DFT results

one N atom replacing one O atom in amorphous Ga-Zn oxide (Ga:Zn atomic ratio 1:5), O site, original bond lengths 1.82 Å (Ga) and 1.94, 2.07, 2.11 Å (Zn), Fermi energy at the CBM, relative to ½N$_{2}$ and ½O$_{2}$ by r2SCAN (remark: a learned potential made the glass; not checked against measurements, and a related check on crystals missed; a single hole may be bound too weakly; one site in one model) => charged-state formation energy (q = 0) 4.59 eV
AlH adsorbed on Al/Rh-terminated RhAl(110) by rev-vdW-DF2 (remark: this method missed its lab check) => E$_{form}$ (ref. Al(s), H$_{2}$(g)) -1.05 eV
a-InGaZnO (In:Ga:Zn = 2:1:3) with one O atom replaced by N, O site, original bond lengths 1.87 Å (Ga) and 1.97, 2.02, 2.20 Å (Zn), Fermi energy at the CBM, relative to ½N$_{2}$ and ½O$_{2}$ by HISS (remark: a learned potential made the glass; not checked against measurements, and a related check on crystals missed; one site in one model) => charged-state formation energy (q = +1) 6.20 eV, charged-state formation energy (q = -1) 3.82 eV
a-In-Ga-Zn-O (In:Ga:Zn = 4:1:1) containing an O_i defect, site geometry at q = 0: peroxide, O(1)–Zn 2.01 Å, O(1)–In 2.21, 2.65 Å, O(2)–In 2.20, 2.26 Å, E$_{F}$ = E$_{C}$, ½O$_{2}$ reference by r2SCAN (remark: a learned potential made the glass; not checked against measurements, and a related check on crystals missed; a single hole may be bound too weakly; one site in one model; includes a lasting rearrangement of the glass) => charged-state formation energy (q = -1) 0.21 eV
Ti(NH)(ads) on TiN(100) with N/Ti termination by r2SCAN+rVV10//rev-vdW-DF2 (remark: the same calculation in rev-vdW-DF2 missed its lab check) => formation energy w.r.t. Ti(s) + NH$_{3}$(g) + H$_{2}$(g) 0.74 eV
interstitial N$_{2}$ molecule in a-InGaZnO of composition In:Ga:Zn = 5:1:6, next to a cavity, relaxed structure at charge 0: N$_{2}$ molecule bound to Zn through one N at 2.46 Å, other N not metal-bound, E$_{F}$ at CBM, vs. N$_{2}$(g) by HISS (remark: a learned potential made the glass; not checked against measurements; without dispersion; one site in one model; includes a lasting rearrangement of the glass) => charged-state formation energy (q = 0) 1.28 eV
an O vacancy in amorphous InGaZnO4 of low density (5.53 g/cm³), mean over sites, Fermi level at the conduction band minimum, against ½O2 by HISS (remark: a learned potential made the glass; not checked against measurements; some of its traps are shallow in r2SCAN, and may ionise in a larger cell) => charged-state formation energy (q = 0) 3.77 eV
CH$_{3}$N(CH$_{2}$)CH$_{2}$C(CH$_{2}$)O on Cu(111) by optB88-vdW//rev-vdW-DF2 (remark: the same calculation in rev-vdW-DF2 missed its lab check) => formation energy with CH$_{4}$(g), H$_{2}$O(g), NH$_{3}$(g) and H$_{2}$(g) as reference species 5.76 eV
one Cl atom replacing one O atom in amorphous In-Zn oxide (In:Zn atomic ratio 5:1), mean over sites, E$_{F}$ = E$_{CBM}$, vs. ½Cl$_{2}$ and ½O$_{2}$ by DD-PBE0 (remark: a learned potential made the glass; not checked against measurements; some sites trap no further electrons) => charged-state formation energy (q = +1) 1.13 eV
EtCp adsorbed on Si-terminated CoSi2(111) by optB88-vdW//rev-vdW-DF2 (remark: the same calculation in rev-vdW-DF2 missed its lab check) => E$_{f}$ (vs. CH$_{4}$(g), H$_{2}$(g)) 6.36 eV
ScBr/Al$_{3}$Sc(111) adsorption system (Al/Sc-terminated, 13.8 Al/nm² preadsorbed), surface cell area 1.16 nm² by RPBE//rev-vdW-DF2 (remark: the same calculation in rev-vdW-DF2 missed its lab check on clean surfaces) => formation energy w.r.t. Sc(s) + HBr(g) + H$_{2}$(g) -1.84 eV, adsorption energy relative to that on the clean surface (positive = destabilized) 0.18 eV
Ru(CH$_{3}$CH(CH$_{2}$)CH$_{3}$)Cl$_{3}$ adsorbate on the Al-terminated RuAl(100) slab by optB88-vdW//rev-vdW-DF2 (remark: the same calculation in rev-vdW-DF2 missed its lab check) => ΔE$_{f}$ [Ru(s), CH$_{4}$(g), HCl(g), H$_{2}$(g) reference] -2.05 eV